compound, space group, theory, remark, formation energy from the elements [eV atom⁻¹], expt.
Bi2Sb2Te3, R-3m, MS-B86bl, doubtful: it includes the strain energy of another functional's geometry, -0.1, -
La6AlCrO2, Fm-3m, GGA-PBEsol, -, -1.1, -
tetragonal Si7C5Ge2, No. 119, r²SCAN+rVV10, doubtful: it includes the strain energy of another functional's geometry, 0.1, -
monoclinic La2Pd5PtSi (lanthanum palladium platinum silicide), No. 8, r²SCAN, -, -1.0, -
hexagonal RbNiBr3 (rubidium nickel bromide), No. 194, r²SCAN, not the ground state, -1.3, -
tetragonal Ag2LiPSe4, No. 121, PET-OMAD-S (machine-learned potential), -, -0.3, -
Mn2AlSi, P4/mmm, r²SCAN, -, -0.2, -
monoclinic Ta6Hf2SiGe3, No. 5, r²SCAN, -, -0.5, -
hexagonal HfPtGe (hafnium platinum germanide), No. 189, LDA, doubtful: it includes the strain energy of another functional's geometry, -0.9, -
trigonal V3Nb5C3N5, No. 156, PET-OMAD-S (machine-learned potential), -, -0.9, -
tetragonal Sr-Rh-Au compound Sr4RhAu, No. 123, r²SCAN-L, doubtful: it includes the strain energy of another functional's geometry, -0.4, -
Ti3Nb3Ge2Si, P-62m, MS-B86bl, doubtful: it includes the strain energy of another functional's geometry, -0.6, -
tetragonal Hf2CoN2 (hafnium cobalt nitride), No. 139, HSE, doubtful: it includes the strain energy of another functional's geometry, -1.4, -
tetragonal Hf-Fe-Cu compound Hf5Fe4Cu, No. 123, HSE, doubtful: it includes the strain energy of another functional's geometry, 0.1, -
ZrMn6AlSn5, P-6m2, LDA, doubtful: it includes the strain energy of another functional's geometry, -0.1, -
MgRu2Ge2, I4/mmm, r²SCAN+SOC, doubtful: it includes the strain energy of another functional's geometry, -0.3, -
SrAl2TiO6, C2/c, HSE, doubtful: it includes the strain energy of another functional's geometry, -3.2, -
LiZrCu3Au, R3m, GGA-PBEsol, -, -0.2, -
LaYMo2N6, Pm, PET-OMAD-S (machine-learned potential), -, -0.9, -
RbBaBr3, Pmmn, r²SCAN+rVV10, -, -2.5, -
hexagonal Sc-Pt-Ag compound Sc3Pt2Ag3, No. 189, r²SCAN-L, -, -0.7, -
rhombohedral Rh3Ga2S2 (rhodium gallium sulfide), No. 166, PET-OMat-S (machine-learned potential), -, -0.5, -
orthorhombic ordered Zr3Mo1.5W0.5, No. 38, PET-MAD-S 1.6 (machine-learned potential), -, 0.1, -
tetragonal Pt-Pd-Cu compound PtPd4Cu4, No. 139, r²SCAN+SOC, doubtful: it includes the strain energy of another functional's geometry, -0.1, -
rhombohedral InSnTe (indium tin telluride), No. 166, HSE06+D3(BJ), doubtful: it includes the strain energy of another functional's geometry, -0.2, -
orthorhombic Ca2BN2F, No. 62, PET-MAD-S 1.6 (machine-learned potential), -, -2.1, -
orthorhombic GeO2, No. 62, PBEsol+D3, doubtful: it includes the strain energy of another functional's geometry, -1.5, "GeO2 (hexagonal, P3121): formation enthalpy = -551 kJ/mol, or -1.904 eV/atom (298 K)"
Ba3FeTaNbO9, P3m1, GGA-PBEsol, -, -2.8, -
tetragonal CaMgGe (calcium magnesium germanide), No. 129, PET-OMat-S+D3(BJ) (machine-learned potential), -, -0.6, -
triclinic HfTi5Te18 (hafnium titanium telluride), No. 1, rVV10, -, -0.5, -
tetragonal Nb-Cu-Al-Ga compound Nb4Cu8AlGa3, No. 139, GGA-PBEsol, -, -0.1, -
monoclinic Mg5STeSe3, No. 8, GGA-PBEsol, -, -1.2, -